compound, case, method, remark, initial-state O 1s binding-energy shift (relative to its element's mean in the defect-free film) [eV], initial-state O 1s binding-energy shift (relative to the same atom without the defect) [eV]
am-InGaZnO4, "O atom (bonded to 1 In, 1 Ga and 1 Zn; 3.66 Å from the defect) at an O vacancy (charge 0; the missing O was bonded to 2 Ga and 2 Zn; nearest metals Ga at 1.4 Å, Zn at 1.6 Å, Zn at 2.3 Å, Ga at 2.4 Å and Zn at 3.5 Å)", r2SCAN meta-GGA, not checked against measurements; a learned potential made the glass; with the core hole its sign may differ, 0.08, -0.01
"amorphous multicomponent oxide with In, Ga and Zn cations in a mole ratio of 2:1:2", "O atom (bonded to 1 In, 1 Ga and 1 Zn; 3.11 Å from the defect) at an O vacancy (charge 0; the missing O was bonded to 2 In and 2 Zn; nearest metals Zn at 1.8 Å, In at 1.9 Å, Zn at 2.2 Å, In at 2.5 Å and In at 2.9 Å)", r2SCAN meta-GGA, not checked against measurements; a learned potential made the glass; it may ionize in a larger cell; with the core hole its sign may differ, 0.22, 0.15
"amorphous multicomponent oxide with In, Ga and Zn cations in a mole ratio of 3:2:1", "O atom (bonded to 1 In and 2 Ga; 3.90 Å from the defect) at interstitial H (charge -1; as H on metal; nearest metals Ga at 1.8 Å, In at 2.0 Å, Zn at 2.4 Å, In at 2.5 Å and Ga at 2.8 Å)", r2SCAN meta-GGA, "not checked against measurements; a learned potential made the glass; usually not the lowest form at this charge; includes a lasting rearrangement of the glass; without the cell's charged background, about 0.2 eV higher per unit of positive charge; with the core hole its sign may differ", -0.14, 0.00
amorphous Ga2O3, "O atom (neighbours Ga at 1.90 Å (which has 4 O), Ga at 1.91 Å (4 O), Ga at 1.96 Å (5 O); 2.48 Å from the defect) at an O vacancy (charge +2; the missing O was bonded to 3 Ga; nearest metals Ga at 2.3 Å, Ga at 2.4 Å, Ga at 2.7 Å, Ga at 3.0 Å and Ga at 3.3 Å)", r2SCAN meta-GGA, "not checked against measurements; a learned potential made the glass; without the cell's charged background, about 0.2 eV higher per unit of positive charge; with the core hole its sign may differ", 0.64, 0.94
"amorphous multicomponent oxide with In, Ga and Zn cations in a mole ratio of 2:1:1", "O atom (bonded to 2 In and 1 Ga; 3.38 Å from the defect) at interstitial H (charge +1; as a hydroxyl; nearest metals In at 2.6 Å, In at 2.8 Å, In at 2.8 Å, In at 3.0 Å and Ga at 3.1 Å)", r2SCAN meta-GGA, "not checked against measurements; a learned potential made the glass; without the cell's charged background, about 0.2 eV higher per unit of positive charge; with the core hole its sign may differ", -0.25, 0.07